When Zn on Sn's site in rutile SnO2 (P42/mnm) (charge -1, spin 1/2, about Cs symmetry, nucleus: Sn with 6 O at 2.02 to 2.09 Å, 4.82 Å from the atom with the most spin, mean of 2 alike) is calculated with hybrid DFT (HSE06) (remark: the isotropic part lacks core polarization), the isotropic ¹¹⁹Sn hyperfine coupling constant A_iso is 13.2 MHz and the anisotropic part (A∥ − a)/2 of the ¹¹⁹Sn hyperfine interaction is -0.84 MHz.